Computed values

| Compound | Symmetry | Case | Functional | Remark | Result |
|---|---|---|---|---|---|
| Mn4 O15 Sr7 | No. 139 | - | r2SCAN+U | without scattering by spins | mean lattice thermal conductivity with one isotope of each element at 300 K by the Boltzmann equation in r2SCAN+U 6.36 W/(m K) |
| Cu2 Nb2 O11 Ta2 | No. 15 | temperature: 300 | r2SCAN+U | - | mean lattice thermal conductivity with one isotope of each element at 300 K by the Boltzmann equation in r2SCAN+U 2.56 W/(m K); share of the heat-carrying phonons' scattering that is by four-phonon collisions at 300 K by the Boltzmann equation in r2SCAN+U 10.8 %; free path beyond which half of the heat is carried at 300 K by the Boltzmann equation in r2SCAN+U 6.7 nm |
| Nd3Ni2TaO9 | P21/c | - | r2SCAN+U | without scattering by spins | mean lattice thermal conductivity with one isotope of each element at 300 K by the Boltzmann equation in r2SCAN+U 2.72 W/(m K) |
| Na2PbNiO4 | I212121 | temperature: 300 | r2SCAN+U | without scattering by spins | mean lattice thermal conductivity with one isotope of each element at 300 K by the Boltzmann equation in r2SCAN+U 3.76 W/(m K) |
| Mg3 Ni1 O4 | No. 221 | - | r2SCAN+U | without scattering by spins | mean lattice thermal conductivity with one isotope of each element at 300 K by the Boltzmann equation in r2SCAN+U 40.23 W/(m K) |